DFT results

- 15R-ZnS, substitutional nitrogen on the sulfur site (N_S), Wyckoff 3a (0, 0, 0.32), at the chemical potential limit that most favors the defect: r2SCAN with HSE06 band edges (remark: further charges may be stable) defect formation energy at mid-gap 1.46 eV
- tetragonal Pb4ZrTi3O12(100) slab (space group I4mm, #107), top layer ZrTi3O8, then Pb4O4, from the bulk band edges: r²SCAN electron affinity 3.19 eV